Computed values

r2SCAN+rVV10 run on Ru(0001) (clean surface), reaction Ru(dmbd)(CO)3 → C9H9O3Ru* + H* (by C-H scission; Ru(dmbd)(CO)3 = tricarbonyl(2,3-dimethylbutadiene)ruthenium) at a full inhibitor layer of bis(dimethylamino)dimethylsilane (bound by SiMe2(NMe2)2 → SiC6H17N2* + ½ H2; 1.9 per nm²), in-plane cell area 1.57 nm² (remark: an unconfirmed saddle; the inhibitors move aside, over an unknown barrier) finished: Bader charge on the reacting C atom in the transition state = -0.14 e, Bader charge on the reacting H atom in the transition state = -0.08 e